solute Zr in host Cu (T = 380 °C, +0.2 GPa applied) by our DFT code (LDA) (remark: positive pressure is hydrostatic tension) => E_b(solute–vacancy) 0.447 eV, attempt frequency 4.95 THz, activation energy of diffusion of the solute 1.67 eV, log₁₀ solute diffusivity (cm²/s) -14.90
solute Ga in host Ag (T = 415 °C, −1.2 GPa applied) by DFT-PBEsol (remark: positive pressure is hydrostatic tension) => E_b(solute–vacancy) 0.0689 eV, solute relaxation volume -1.81 Å³
Tl in Ag at 425 °C and +0.7 GPa by our DFT code (LDA) (remark: positive pressure is hydrostatic tension) => E_b(solute–vacancy) 0.197 eV, activation barrier for impurity exchange with a neighbouring vacancy 0.391 eV, attempt frequency 1.51 THz, log₁₀ solute diffusivity (cm²/s) -14.21
solute As in host Cu (T = 750 °C, +0.8 GPa applied) by our DFT code (LDA) (remark: positive pressure is hydrostatic tension) => E_b(solute–vacancy) 0.459 eV, activation barrier for impurity exchange with a neighbouring vacancy 0.527 eV, solute relaxation volume 4.77 Å³, log₁₀ solute diffusivity (cm²/s) -10.54
solute Hf in host Rh (T = 710 °C, −0.8 GPa applied) by our DFT code (LDA) (remark: positive pressure is hydrostatic tension) => E_b(solute–vacancy) 0.113 eV, activation barrier for impurity exchange with a neighbouring vacancy 1.11 eV, solute relaxation volume 5.19 Å³, log₁₀ solute diffusivity (cm²/s) -20.07
Sn in a dilute Cu–Sn alloy at 325 °C by VASP (PBE) => E_b(solute–vacancy) 0.393 eV, activation barrier for impurity exchange with a neighbouring vacancy 0.372 eV, solute relaxation volume 11.8 Å³, log₁₀ solute diffusivity (cm²/s) -14.76
Au in Al at 230 °C and +0.4 GPa by our DFT code (LDA) (remark: positive pressure is hydrostatic tension) => E_b(solute–vacancy) 0.150 eV, activation barrier for impurity exchange with a neighbouring vacancy 0.533 eV, attempt frequency 0.752 THz, log₁₀ solute diffusivity (cm²/s) -13.75
solute Tl in host Cu (T = 425 °C, +1.4 GPa applied) by DFT-PBEsol (remark: positive pressure is hydrostatic tension) => E_b(solute–vacancy) 0.397 eV, activation barrier for impurity exchange with a neighbouring vacancy 0.290 eV
Sb in Cu at 360 °C and −1.5 GPa by our DFT code (LDA) (remark: positive pressure is hydrostatic tension) => E_b(solute–vacancy) 0.608 eV, attempt frequency 3.57 THz, activation energy of diffusion of the solute 1.73 eV, log₁₀ solute diffusivity (cm²/s) -15.82
Ta in Cu at 250 °C and +0.5 GPa by our DFT code (LDA) (remark: positive pressure is hydrostatic tension) => E_b(solute–vacancy) 0.150 eV, activation barrier for impurity exchange with a neighbouring vacancy 0.644 eV, solute relaxation volume 8.17 Å³, log₁₀ solute diffusivity (cm²/s) -21.04
Sb in a dilute Ir–Sb alloy at 770 °C by VASP (PBE) => E_b(solute–vacancy) 0.486 eV, solute relaxation volume 5.28 Å³, attempt frequency 2.13 THz, log₁₀ solute diffusivity (cm²/s) -17.51
solute Nb in host Cu (T = 560 °C, −0.8 GPa applied) by VASP (PBE) (remark: positive pressure is hydrostatic tension) => E_b(solute–vacancy) 0.125 eV, solute relaxation volume 9.27 Å³, attempt frequency 5.13 THz, log₁₀ solute diffusivity (cm²/s) -12.47
Sb in a dilute Ag–Sb alloy at 240 °C by DFT-PBEsol => E_b(solute–vacancy) 0.222 eV, activation barrier for impurity exchange with a neighbouring vacancy 0.509 eV, solute relaxation volume 6.74 Å³
solute Pb in host Ir (T = 400 °C, −0.5 GPa applied) by our DFT code (LDA) (remark: positive pressure is hydrostatic tension) => E_b(solute–vacancy) 0.669 eV, solute relaxation volume 6.96 Å³, attempt frequency 2.07 THz, log₁₀ solute diffusivity (cm²/s) -28.37
Pb in Ag at 100 °C and −0.8 GPa by DFT-PBEsol (remark: positive pressure is hydrostatic tension) => E_b(solute–vacancy) 0.259 eV, activation barrier for impurity exchange with a neighbouring vacancy 0.334 eV, solute relaxation volume 8.71 Å³
solute Sc in host Cu (T = 390 °C, −0.3 GPa applied) by VASP (PBE) (remark: positive pressure is hydrostatic tension) => E_b(solute–vacancy) 0.230 eV, solute relaxation volume 10.2 Å³, attempt frequency 5.61 THz, log₁₀ solute diffusivity (cm²/s) -14.24
solute Si in host Al (T = 265 °C, −1.5 GPa applied) by DFT-PBEsol (remark: positive pressure is hydrostatic tension) => E_b(solute–vacancy) 0.0627 eV, solute relaxation volume -2.75 Å³, attempt frequency 2.34 THz
solute Bi in host Ag (T = 320 °C, +1.5 GPa applied) by our DFT code (LDA) (remark: positive pressure is hydrostatic tension) => E_b(solute–vacancy) 0.424 eV, attempt frequency 2.00 THz, log₁₀ solute diffusivity (cm²/s) -13.91
solute Sb in host Rh (T = 350 °C, +0.5 GPa applied) by VASP (PBE) (remark: positive pressure is hydrostatic tension) => E_b(solute–vacancy) 0.345 eV, solute relaxation volume 5.92 Å³, attempt frequency 2.38 THz, log₁₀ solute diffusivity (cm²/s) -24.86
solute Sn in host Ag (T = 220 °C, −0.8 GPa applied) by DFT-PBEsol (remark: positive pressure is hydrostatic tension) => E_b(solute–vacancy) 0.185 eV, activation barrier for impurity exchange with a neighbouring vacancy 0.502 eV, solute relaxation volume 4.71 Å³